Simulation summary

Compound, Symmetry, System, measured, Method, Computed widest band gap in the vicinity of the Fermi level [eV], Computed E_LUMO − E_HOMO [eV]
hexagonal zinc telluride (ZnTe), #181, "Si(Zn), 16.7% Si", undoped ZnTe (F-43m): band gap = 2.3 eV (300 K), DFT-PBEsol, 0.530, 0.530
monoclinic SnTiHfS6, #8, "v(S)^{0} (next to 1 Sn and 2 Ti), 27-atom cell", -, r2SCAN+rVV10+SOC, 0.387, 0.000